HSE06-D3(BJ) on r2SCAN+rVV10 geometries run on one He atom on free-standing pristine monolayer InSe, in its physisorption well finished: calculated band gap at Γ for a periodic sheet of 64 atoms = 2.51 eV
HSE06-D3(BJ) on r2SCAN+rVV10 geometries run on one O atom on free-standing pristine monolayer 1H-MoS2, where it lands finished: calculated band gap at Γ for a periodic sheet of 81 atoms = 2.15 eV
r2SCAN+rVV10 run on one F atom on free-standing monolayer h-BN with a four-atom hole (one N and its three neighbours) whose 6 rim atoms are replaced by O, where it lands finished: calculated band gap at Γ for a periodic sheet of 68 atoms = 0.49 eV
HSE06-D3(BJ) on r2SCAN+rVV10 geometries run on one Ar atom on free-standing monolayer 1H-WS2 with two S vacancies, one in each face and as close as they can be, in its physisorption well finished: calculated band gap at Γ for a periodic sheet of 79 atoms = 1.82 eV
HSE06-D3(BJ) on r2SCAN+rVV10 geometries run on CO/porous h-BN (one molecule, free-standing monolayer, one six-atom ring removed, one H on each of the 6 pore-edge atoms), at the transition state for passing through finished: calculated band gap at Γ for a periodic sheet of 72 atoms = 4.65 eV
HSE06-D3(BJ) on r2SCAN+rVV10 geometries run on one Ne atom on free-standing monolayer h-BN with a divacancy, at the transition state for passing through (remark: bonds of the sheet break open) finished: calculated band gap at Γ for a periodic sheet of 70 atoms = 2.40 eV
r2SCAN+rVV10 run on single bromine atom on a suspended single-layer 1H-WS₂ membrane with one sulfur atom missing from its upper side, where it lands from above finished: calculated band gap at Γ for a periodic sheet of 80 atoms = 0.56 eV
HSE06-D3(BJ) on r2SCAN+rVV10 geometries run on free-standing pristine monolayer 1H-WS2, in a periodic sheet of 81 atoms finished: calculated gap between the filled and empty levels at Γ = 2.32 eV